The (Si_Ga + O_i) complex in InGaZnO4 [P2/m] (Ga and Zn ordered in rows, charge -1, on the O site with 2 Ga at 1.89 to 1.90 Å and 2 Zn at 1.99 to 2.34 Å, atom: O with 1 Si at 1.70 Å, 1 Ga at 1.84 Å and 1 Zn at 2.03 Å, part of the defect) was studied in HSE06 ΔSCF on r2SCAN geometries (remark: such values missed their lab check), where its O 1s core-level shift with respect to the site-averaged pristine bulk value equals -1.15 eV.
An O atom (in a molecule with no bond to the surface; bonded to H and C; donating an H bond to O) of intact adsorbed acetic acid on (101)-oriented α-cristobalite SiO2 with surface concentrations of 2.4 × 10¹⁴ OSi(CH3)3/cm² and 2.4 × 10¹⁴ OH/cm² (coverage 0.61 per nm²) was studied in PBEsol ΔSCF on r2SCAN+rVV10 geometries (remark: not checked against measurements; one of several forms of this termination; at best metastable, as a reacted form is lower), where its XPS chemical shift of O 1s vs. O bonded to H and C in the free AcOH molecule equals -1.61 eV.
An O atom (bonded to 3 Hf at 2.09 to 2.15 Å; 1.9 Å from the defect's centre; 4.3 Å into the amorphous HfO2 from the electrode's outer plane) at an O vacancy (3.8 Å into the amorphous HfO2 from the electrode's outer plane) in a stack of TaN(001)/amorphous HfO2/TaN(001) with an excess of 4.8 O atoms nm⁻² was studied in LAK ΔSCF on r2SCAN geometries (remark: atoms' shifts narrowly missed their lab check; one small model of the interface; the stack has a lower, rebuilt form), where its ΔE_B(O 1s) relative to the same atom in the defect-free system equals 0.52 eV.
An O atom (of a hydroxyl; neighbours Zn at 2.04 Å (which has 4 O), Zn at 2.06 Å (3 O), Zn at 2.10 Å (5 O); H at 0.970 Å; 0.97 Å from the defect) at interstitial H (charge -1; as a hydroxyl; nearest metals Zn at 2.5 Å, Zn at 2.5 Å, Zn at 2.6 Å, Zn at 2.6 Å and In at 2.7 Å) in amorphous InZnO_x (In/Zn = 1/2) was studied in HSE06 ΔSCF on r2SCAN geometries (remark: a learned potential made the glass; it may ionize in a larger cell; metals trap two of the electrons, and in HSE06 such forms are almost never as stable as charge +1; without the cell's charged background, about 0.2 eV higher per unit of positive charge), where its ΔBE(O 1s) relative to the O mean in the defect-free film equals 1.43 eV.
Within HSE06 ΔSCF on r2SCAN geometries, an O atom (neighbours Zn at 1.91 Å (which has 4 O), Zn at 1.94 Å (4 O), In at 2.01 Å (5 O); 3.25 Å from the defect) at an O vacancy (charge +2; the missing O was bonded to 1 In, 1 Ga and 1 Zn; nearest metals Zn at 2.2 Å, In at 2.2 Å, Ga at 2.3 Å, Zn at 3.3 Å and In at 3.4 Å) in amorphous indium gallium zinc oxide with an atomic ratio of In:Ga:Zn = 4:2:3 (remark: not checked against measurements; a learned potential made the glass; without the cell's charged background, about 0.2 eV higher per unit of positive charge) is found to have a ΔBE(O 1s) relative to the O mean in the defect-free film of -1.03 eV.
An O atom (neighbours Ga at 1.81 Å (which has 4 O), Ga at 1.92 Å (5 O), In at 2.18 Å (6 O)) in amorphous indium gallium zinc oxide with an atomic ratio of In:Ga:Zn = 2:2:1 (defect-free, quenched sample 1) was studied in r2SCAN ΔSCF (remark: not checked against measurements; a learned potential made the glass), where its ΔBE(O 1s) relative to the O mean in the defect-free film equals 0.23 eV.
Within r2SCAN ΔSCF on r2SCAN+rVV10 geometries, an O atom (in OH; bonded to H, and to Ti of the surface; one of 2 alike) of reacted H2O2 (split into 2 × OH (on Ti)) on (111) face of TiN with a full O adlayer, one-third H-capped, occupying the positions of the missing next N layer (coverage 1.08 per nm²) (remark: not checked against measurements; an idealized termination; other products may be lower) is found to have an O 1s BE shift from O bonded to H and O in H2O2 vapor, with the adsorbate-free surface's WF added of -5.57 eV, an initial-state part of the O 1s shift (relative to O bonded to H and O in gaseous H2O2, after adding the adsorbate-free surface's work function) of -2.23 eV and a final-state (screening) part of the O 1s shift (relative to O bonded to H and O in gaseous H2O2, after adding the adsorbate-free surface's work function) of -3.34 eV.
Within r2SCAN ΔSCF on HSE06 geometries, an O atom (bonded to 3 Al at 1.79 to 1.81 Å; 2.8 Å from the defect's centre; 1.5 Å into the amorphous Al2O3 from the interface) at an O vacancy with added N (charge -1; 0.1 Å into the amorphous InGaZnO4 from the interface) in a stack of non-crystalline Al2O3 layer over a non-crystalline InGaZnO4 underlayer (remark: atoms' shifts narrowly missed their lab check; one small model of the interface; includes a wider rearrangement of the stack; the band offset between the layers probably has the wrong sign) is found to have an O 1s chemical shift from the average binding energy in the bulk-like region of the amorphous InGaZnO4 in the absence of the defect of 0.85 eV.
An O atom (bonded to C, and to Al of the surface) of intact adsorbed tBuCOOH on amorphous Al2O3 surface at a coverage of 7.2 OH per nm² (coverage 0.90 per nm²) was studied in r2SCAN ΔSCF on r2SCAN+rVV10 geometries (remark: not checked against measurements; one small patch, and a learned potential made the glass; the surface is metastable, as it has a lower form), where its core-level O 1s binding-energy shift (relative to O bonded to C in gaseous tBuCOOH) equals 0.47 eV, its initial-state part of the O 1s shift (relative to O bonded to C in gaseous tBuCOOH) equals 1.54 eV and its final-state (screening) part of the O 1s shift (relative to O bonded to C in gaseous tBuCOOH) equals -1.07 eV.
An O atom (neighbours Zn at 2.02 Å (which has 4 O), In at 2.06 Å (5 O), In at 2.16 Å (4 O), In at 2.24 Å (6 O)) in amorphous InZnO_x (In/Zn = 2/1) (defect-free, quenched sample 1) was studied in LAK ΔSCF on r2SCAN geometries (remark: not checked against measurements; a learned potential made the glass), where its ΔBE(O 1s) relative to the O mean in the defect-free film equals 0.01 eV.
Within HSE06 ΔSCF, an O atom (bonded to 2 Si at 1.63 to 1.64 Å with an angle of 139°; 2.6 Å from the defect's centre; 1.4 Å into the amorphous Si4O5N2 from the interface) at an O vacancy (charge 0; 1.3 Å into the amorphous Si4O5N2 from the interface) in a stack of Si4O5N2 on (001) silicon (remark: atoms' shifts narrowly missed their lab check; one small model of the interface) is found to have an O 1s chemical shift from the average binding energy in the bulk-like region of the amorphous Si4O5N2 in the absence of the defect of -1.03 eV.
A hydroxyl's O at interstitial H (charge -1; with two electrons trapped on metals) in amorphous indium gallium zinc oxide with an atomic ratio of In:Ga:Zn = 1:1:4 was studied in r2SCAN ΔSCF (remark: a learned potential made the glass; without the cell's charged background, about 0.2 eV higher per unit of positive charge; most sites may ionize in a larger cell; some sites aren't minima in HSE06; some sites include a lasting rearrangement of the glass; most sites are probably less stable than at charge +1), where its mean O 1s core-level binding-energy shift over 16 sites (relative to the O mean in the defect-free film) equals 0.98 eV, its O 1s core-level shift (CLS) from the mean O 1s BE of the defect-free film, minimum across 16 sites equals 0.25 eV and its O 1s binding energy minus its mean over O atoms in the defect-free film, highest of 16 sites equals 2.29 eV.
Within r2SCAN ΔSCF on HSE06 geometries, an O atom (bonded to 1 Zn at 1.89 Å, 1 Mg at 1.98 Å and 1 In at 2.05 Å; bonded to the added Mg; 2.1 Å into the amorphous InGaZnO4 from the interface) at Mg on Ga's site with added H (charge 0; 4.3 Å into the amorphous InGaZnO4 from the interface) in a stack of a-SiO2/a-InGaZnO4 stack (model 2) (remark: atoms' shifts narrowly missed their lab check; one small model of the interface) is found to have an O 1s chemical shift from the average binding energy in the bulk-like region of the amorphous InGaZnO4 in the absence of the defect of -0.77 eV.
An O atom (bonded to 3 Si at 1.75 to 1.82 Å; 2.1 Å from the defect's centre; 2.1 Å into the Si from the interface) at a regular Si-Si bond with added H (charge +1; 1.1 Å into the Si from the interface) in a stack of SiO2/Si(001) stack (structure 3) was studied in r2SCAN ΔSCF on HSE06 geometries (remark: atoms' shifts narrowly missed their lab check; one small model of the interface; the named bond stays whole, and another breaks), where its ΔE_B(O 1s) relative to the same atom in the defect-free system equals 2.12 eV.
Within PBEsol ΔSCF on HSE06 geometries, an O atom (bonded to 3 Al at 1.78 to 1.79 Å; 2.5 Å from the defect's centre; 5.7 Å into the amorphous Al2O3 from the interface) at an O vacancy (charge +2; 4.5 Å into the amorphous Al2O3 from the interface) in a stack of Al2O3 on cation-terminated In0.5Ga0.5As(001) (remark: atoms' shifts narrowly missed their lab check; one small model of the interface; the alloy is an ordered stand-in) is found to have an O 1s chemical shift from the average binding energy in the bulk-like region of the amorphous Al2O3 in the absence of the defect of 1.53 eV, an initial-state contribution to the O 1s core-level shift relative to the mean line position inside defect-free amorphous Al2O3 of 1.43 eV and a core-hole relaxation contribution to the O 1s chemical shift vs. the defect-free a-Al2O3 interior average of 0.10 eV.
An added O atom (bonded to 4 Ti at 1.89 to 1.90 Å; 3.2 Å into the electrode from the electrode's outer plane) at interstitial O (3.2 Å into the electrode from the electrode's outer plane) in a stack of amorphous HfO2 sandwiched between TiN(001) electrodes was studied in PBEsol ΔSCF on r2SCAN geometries (remark: atoms' shifts narrowly missed their lab check; one small model of the interface; the stack has a lower, rebuilt form; the shift's zero is unsure by a few tenths of an eV; includes this model's interface dipole), where its E_B(O 1s) − ⟨E_B⟩(O 1s in defect-free amorphous HfO2, 3–5.5 Å from the metal) equals -0.61 eV, its initial-state O 1s binding-energy shift with respect to the mean peak position 3–5.5 Å from the metal in amorphous HfO2 without the defect equals 0.13 eV and its final-state relaxation contribution to the O 1s BE shift relative to the average for atoms 3 to 5.5 Å from the metal in pristine amorphous HfO2 equals -0.74 eV.